Computed values

Ba2ZnSi [Amm2] by r²SCAN => interband ε2 (0.5 eV) 28, interband ε2 (0.75 eV) 40, interband ε2 (1 eV) 13, interband ε2 (1.25 eV) 13, interband ε2 (1.5 eV) 14, interband ε2 (2 eV) 12